Simulation summary

ZrIrAs (P-62m), (10-10) surface, 5.7 Å film
functional: r2SCAN meta-GGA
calculated energy gap: 0.00 eV

CoNiInSb(1 0 0) slab (P2_1, No. 4), 14.6 Å thick film
functional: r2SCAN meta-GGA
density of electronic states g(E) within roughly 0.2 eV on either side of the Fermi level: 0.625 states/eV per atom